| Compound | Symmetry | System | Method | Remark | Result |
|---|---|---|---|---|---|
| gas-phase dissociation IrCp(NH3) → IrCp + NH3 | - | - | r2SCAN-D4//ωB97X-D3(BJ) | not checked against measurements | dissociation energy at 0 K 1.61 eV |
| bare TiN(100) | - | reaction Ru(chd)(CO)3 → C9H7O3Ru* + H* (by C-H scission, with the H going to the surface's N; Ru(chd)(CO)3 = tricarbonyl(1,3-cyclohexadiene)ruthenium), 1.16 nm² cell | r2SCAN+rVV10 | not checked against measurements | energy change of reaction from isolated reactants to adsorbed products -0.51 eV |
| wurtzite AlN with Si on 6.25% of the cation sites and compensating vacancies on 2.08% of the cation sites | - | (0001) film at -2% biaxial strain, one quasi-random Al44Si3N48 cell, single domain | r2SCAN+rVV10 | - | frozen-ion piezoelectric constant e33 -0.52 C m⁻²; ion-relaxation contribution to e33 1.70 C m⁻²; clamped-ion elastic modulus C33 525 GPa |
| gas-phase dissociative electron attachment e⁻ + SiEt(OMe) → Si(OMe)⁻ + C2H5 | - | - | CCSD(T)//ωB97X-D3(BJ) | not checked against measurements | thermodynamic threshold energy at 0 K 2.50 eV |
| P_Al at the Σ5 (210)[001] STGB in L1₂ Al3Sc | - | segregation site: most compressed Al, boundary area per solute atom = 1.12 nm² | r2SCAN meta-GGA | not checked against measurements | bulk-to-segregation-site energy difference for the solute, substitutional in bulk Al3Sc as reference (negative = exothermic segregation) 0.03 eV |
| nickel monovacancy on the mixed aluminum–nickel termination of CsCl-type NiAl(211) | - | bulk-truncated surface | r2SCAN meta-GGA | not checked against measurements | attempt frequency ν0 (Vineyard) along [01-1] 16 THz; magnitude of the imaginary frequency at the saddle point, along [01-1] 2.3 THz |
| amorphous InGaZnO4 of low density (5.24 g/cm³) | - | O atom (bonded to 1 In and 2 Zn; 3.32 Å from the defect) at interstitial H (charge +1; as a hydroxyl; nearest metals Zn at 2.5 Å, Zn at 2.6 Å, Zn at 2.6 Å, In at 2.7 Å and In at 3.2 Å) | r2SCAN meta-GGA | not checked against measurements; a learned potential made the glass; includes a lasting rearrangement of the glass; without the cell's charged background, about 0.2 eV higher per unit of positive charge; with the core hole its sign may differ | initial-state O 1s binding energy relative to the average for oxygen in the defect-free film -0.39 eV; defect-induced initial-state shift in the O 1s binding energy of the same atom 0.18 eV |
| a 5-layer stack of WSe2 in AbA BcB AbA BaB AbA stacking | - | sites lettered from the bottom, anions in capitals | rev-vdW-DF2 with spin-orbit coupling | not checked against measurements | CB edge position (0.56 of the way from the zone centre to K) vs. top vacuum level -4.090 eV; layer-projected weight of the conduction band minimum (CBM) on layer 1 from the bottom 11 %; layer-projected weight of the conduction band minimum (CBM) on layer 2 from the bottom 23 %; layer-projected weight of the conduction band minimum (CBM) on layer 3 from the bottom 40 %; layer-projected weight of the conduction band minimum (CBM) on layer 4 from the bottom 16 %; layer-projected weight of the conduction band minimum (CBM) on layer 5 from the bottom 9 % |
| w-Al0.67Sc0.33N with Be at 12.5% of the metal sites and charge-balancing vacancies at 4.17% of the N sites | - | cell and ions relaxed to zero stress, single Al26Sc16Be6N46 SQS cell | r2SCAN+rVV10 | - | theoretical density 3.259 g/cm^3; effective polar phonon frequency normal to the c axis 599 cm⁻¹; effective polar phonon frequency parallel to c 441 cm⁻¹ |
| OH-terminated amorphous SiO2 (4.1 OH nm⁻²) | - | reaction O-H* + Mo(cht)(CO)3 → O-Mo(CO)3(cht·H)* (Mo(cht)(CO)3 = tricarbonyl(cycloheptatriene)molybdenum) at a full inhibitor layer of butylphosphonic acid (bound by BuPO3H2 + OH* → PC4H10O3* + H2O; 3.4 per nm²), A = 1.45 nm², P = 10 Pa | transition-state theory on optB88-vdW//r2SCAN+rVV10 | not checked against measurements; an unconfirmed saddle; one patch of a glass that a learned potential made; the product can fall back, so it assumes a further step that takes 1 s; the slab has a lower form; with estimated vibrations | log10 of net reaction events per site per second at 150 °C, disregarding competing reactions -25.4; log10 of net reaction events per site per second at 250 °C, disregarding competing reactions -23.2; log10 of net reaction events per site per second at 350 °C, disregarding competing reactions -21.8 |
| gaseous Bi(NMe2) | - | name: (dimethylamido)bismuth | B2GP-PLYP-D3(BJ)//ωB97X-D3(BJ) | not checked against measurements | anion vertical electron detachment energy (VEDE) 1.01 eV |
| threefold-coordinated N with a dangling bond (bonded to two Ga and one Al) near Si3N4/Al0.25Ga0.75N interfaces on polar Al0.25Ga0.75N faces | - | 1.0 Å into the Al0.25Ga0.75N from interface 2, the N face, (000-1), of Al0.25Ga0.75N against Si3N4, total charge +1, reaction: N-H + H on an anion → bare N + H2 | HSE06 hybrid DFT | one path at one site in one model; the bonds that change differ from those named; the end was held apart, and is no minimum; the H2 is bound to the site; a lower spin state wasn't relaxed; not checked against measurements | E_final − [E(isolated DB⁰) + E(H2, gas) + E(h⁺ at Al0.25Ga0.75N VBM)] -0.77 eV |
| adsorbate-free (111) surface of CoSi2 with Si/Co/Si as its top three atomic layers | - | reacted HBr (split into Br (on Co and Si) and H (on Co)), adsorbed at an areal density of 0.91/nm² | r2SCAN on r2SCAN+rVV10 geometries | other products may be lower | Φ_(surface+adsorbate) 5.11 eV |
| an isolated pair of neutral K and Ti atoms | - | lowest electronic state found, head-on collision, by centre-of-mass energy | scalar-relativistic ωB97M-V | not checked against measurements | distance of closest approach r0 at E = 1 eV 2.223 Å; distance of closest approach r0 at E = 3 eV 1.900 Å; distance of closest approach r0 at E = 10 eV 1.572 Å; distance of closest approach r0 at E = 30 eV 1.276 Å; distance of closest approach r0 at E = 100 eV 0.954 Å; distance of closest approach r0 at E = 300 eV 0.716 Å |
| combined attack of HF and H3O⁺ in aqueous solution that cleaves the Si–N bond at a SiF-NH vertex of the Si4(NH)6 cage (silicon nitride cluster model, H on the other vertices) | - | associative mechanism, not the lowest pathway located, 3 additional explicit waters, preformed etchant complex at 1 mol/L | r2SCAN-D4/SMD//B3LYP-D4 | this method missed its lab check; ωB97M-V's Si-N barriers are far below those from measured etch rates | ΔG‡ at 25 °C (maximum rise in G from the reactants or any prior minimum) 23.3 kJ/mol |
| amorphous In-Ga oxide (In:Ga = 1:1) | - | O atom (bonded to 3 In at 2.07 to 2.28 Å), defect-free, quenched sample 2 | r2SCAN meta-GGA | such values missed their lab check; a learned potential made the glass | ¹⁷O NMR quadrupolar coupling parameter C_Q 4.01 MHz; EFG asymmetry parameter η 0.44 |
| reaction Mo((CH3)3CN)2(N(CH3)2)(NH)* → Mo((CH3)3CN)2(N(CH3)2)* + NH* on Mo/N-terminated β-Mo2N(001) | - | - | harmonic transition-state theory on rev-vdW-DF2 | this method missed its lab check on barriers; the program warned about an electronic state | log10(kf/s⁻¹) at 200 °C 1.1; log10(kf/s⁻¹) at 300 °C 3.2; log10(kf/s⁻¹) at 400 °C 4.6; 300 °C reverse rate constant per site at unit coverages, log10(k/s⁻¹) 3.2 |
| hafnon (hafnium(IV) silicate) | - | defect pair of H at an interstitial site and H at an interstitial site, charge -2, C2 symmetry, local vibrational mode: the 2nd highest of 4, shared by the defect's H and H | r2SCAN meta-GGA | - | harmonic frequency 2023 cm⁻¹; wavenumber ν̃ in the harmonic approximation for ²H on both H sites of the defect 1456 cm⁻¹ |
| wurtzite GaN with In on 16.7% of the cation sites | - | stress-free, one quasi-random Ga40In8N48 cell, single domain | DFT (PBEsol) | not checked against measurements | piezoelectric coefficient e33 0.84 C m⁻²; piezoelectric coefficient e31 -0.46 C m⁻²; piezoelectric coefficient e15 -0.32 C m⁻²; e31,eff of a substrate-clamped thin film -0.69 C m⁻² |
| the gas-phase ion-pair formation e⁻ + C7F8 → C7F7⁺ (SMILES F[C](F)c1c(F)c(F)c(F)c(F)c1F) + F⁻ + e⁻ | - | parent molecule: octafluorotoluene | r2SCAN-D4//ωB97X-D3(BJ) | not checked against measurements | thermodynamic threshold energy at 0 K 9.00 eV |
| O2/Ni(111), clean surface | - | coverage 1.20 per nm², reacted: split into 2 × O (on Ni), 1 O-O bond opened | vdW-DF2 | the same calculation in r2SCAN+rVV10 missed its lab check; other products may be lower | E_ads for reactive adsorption from the gas phase (negative if exothermic) -4.57 eV |
| oxygen interstitial defect in a-Ga-Zn-O, Ga/Zn = 2/1 | - | at a site where it rests at charge 0 as a peroxide ion, with O bonded to Ga at 1.94 Å, Ga at 1.96 Å, and O bonded to Ga at 1.89 Å, Zn at 2.33 Å, Fermi level at the conduction band minimum, against ½O2 | r2SCAN meta-GGA | a learned potential made the glass; not checked against measurements, and a related check on crystals missed; one site in one model | defect formation energy, q = -2 -2.17 eV |
| diamond cubic Si | Fd-3m | Ta on Si's site, charge 0, spin 1/2, about D2d symmetry, nucleus: Si with 4 Si at 2.36 Å, 6.66 Å from the atom with the most spin, mean of 8 alike | HSE06 hybrid DFT | - | integrated spin magnetization in the atom's Voronoi volume 0.000 electrons |
| gas-phase dissociation VO(OMe)3⁺ → VO(OMe)2 + OCH3⁺ (rearranged) | - | - | ωB97M-V//ωB97X-D3(BJ) | not checked against measurements | energy of dissociation at 0 K 1.07 eV |
| amorphous In-Ga-Zn oxide (In:Ga:Zn = 10:1:1) | - | In atom (neighbours O at 2.19, 2.20, 2.21, 2.22, 2.24 and 2.33 Å; nearest metal Zn at 3.02 Å; 4.65 Å from the defect) at an O vacancy (charge +1; the missing O was bonded to 3 In and 1 Zn; nearest metals In at 2.2 Å, In at 2.2 Å, Zn at 2.7 Å, In at 2.8 Å and Zn at 3.7 Å) | HSE06 on r2SCAN geometries | not checked against measurements; a learned potential made the glass; this method's Ga and In couplings were 30 to 70% too small in two measured radicals; the isotropic part lacks core polarization; this form is never the stable one in HSE06 | ¹¹⁵In isotropic hyperfine coupling constant 127 MHz; ¹¹⁵In HFCC (smallest-magnitude principal component) 120 MHz; middle eigenvalue of the In-115 hyperfine matrix (ordered by magnitude) 121 MHz; largest-magnitude eigenvalue of the In-115 hyperfine matrix 139 MHz |
| the gas-phase reaction Al(C2H5)Cl2 → Al(C2H5)Cl + Cl | - | - | a collision-limit estimate on ωB97M(2)//PBE0-D3(BJ) with Lindemann falloff | not checked against measurements | upper bound on the rate constant as log10(k/s⁻¹), 300 °C, 100 Pa N2 -28.1 |
| Cl-covered Si(001)-2×1, with one Ge atom just under the site | - | reaction SiCl2(g) + Cl* → SiCl3* (insertion in a surface bond) at a surface Si atom, 2.36 nm² cell | ωB97M-V//r2SCAN+rVV10 with a CCSD(T) cluster correction | not checked against measurements | activation energy from the adsorbed state 0.54 eV; ETS relative to separated reactants 0.24 eV; reverse barrier 1.87 eV; ΔE‡_overall, largest rise from any state to a subsequent one 0.54 eV |
| F-covered monoclinic HfO2(-111), 18.3 F atoms/nm² | - | ligand transfer F* + SiCl3(CH3) → Cl* + SiFCl2(CH3), which hands Cl to a top Hf atom (originally bonded to 5 F and 3 O), A = 1.31 nm² per surface cell | HSE06-D3(BJ)//r2SCAN+rVV10 | not checked against measurements; the starting site has a lower form; the surface is metastable, as it has a lower form | adsorption energy before reaction (negative if bound) -0.60 eV; ΔE_rxn (separated reactants → adsorbed products, before desorption) -0.35 eV; net reaction energy including product desorption, relative to the separated reactants, for the lowest-energy surface form found -0.14 eV |
| hexafluoroacetylacetone (enol) adsorbed on bare θ-TaN(0001), ending in Ta | - | non-dissociative adsorption, θ = 1.12 nm⁻² | r2SCAN+rVV10 | the surface is metastable, as it has a lower form; at best metastable, as a reacted form is lower in r2SCAN+rVV10 | substrate deformation energy E_def,sub 0.24 eV; adsorbate contribution to the deformation energy 4.79 eV; ΔE_int of the deformed adsorbate and slab -9.95 eV; nonlocal dispersion contribution to the adsorption energy -0.84 eV |
| amorphous Ga-Zn oxide (Ga:Zn = 1:5) | - | O atom (bonded to 1 Ga and 2 Zn; 3.72 Å from the defect) at interstitial H (charge -1; as H on metal; nearest metals Zn at 1.7 Å, Zn at 1.8 Å, Zn at 2.6 Å, Zn at 3.3 Å and Zn at 3.3 Å) | r2SCAN meta-GGA | such values missed their lab check; a learned potential made the glass; usually not the lowest form at this charge | ¹⁷O NMR quadrupolar coupling parameter C_Q 4.00 MHz; EFG asymmetry parameter η 0.75 |
| fluorine at the Σ5 (001) twist grain boundary in face-centered cubic iridium | - | one segregated atom for every 0.74 nm² of boundary | r2SCAN meta-GGA | not checked against measurements | surface segregation energy from a substitutional site in bulk Ir, solute left at its as-cleaved site (negative if bound) -4.12 eV |
| gaseous VMe4 | - | name: tetramethylvanadium | ωB97M-V//ωB97X-D3(BJ) | - | V 3d character of the excess-electron orbital in the relaxed anion 94 %; H 1s character of the excess-electron orbital in the relaxed anion 4 %; RMS radius of the excess-electron orbital in the relaxed anion 1.0 Å |